{"compound": "otherwise H-covered Si(001)-2×1 under −1.5% in-plane strain", "system": "reaction Cl* + H* → HCl(g) (recombinative desorption) with one atom from each of two neighbouring top atoms that aren't dimerised (SiH-Cl and SiH-H), in-plane supercell area 2.29 nm²", "method": "transition-state theory on HSE06-D3(BJ)//r2SCAN+rVV10", "remark": "r2SCAN+rVV10 missed its lab check on barriers; a lower path may exist", "log10 k (k in s⁻¹) at 400 °C": -2.7, "log10 k (k in s⁻¹) at 600 °C": 0.9, "log10 k (k in s⁻¹) at 800 °C": 3.1, "log10 k (k in s⁻¹) at 1000 °C": 4.7}